First-principles data

According to r2SCAN+rVV10, RbScSiSe4 [#11] has a mean Bader basin volume V_Bader of Rb of 28.6 Å3, a mean Bader basin volume V_Bader of Sc of 11.5 Å3, a mean Bader basin volume V_Bader of Si of 7.5 Å3 and a mean Bader basin volume V_Bader of Se of 35.6 Å3. At the r2SCAN+rVV10 level, BaCl2 (barium dichloride) [#189] shows a mean Bader basin volume V_Bader of Ba of 25.7 Å3 and a mean Bader basin volume V_Bader of Cl of 30.3 Å3.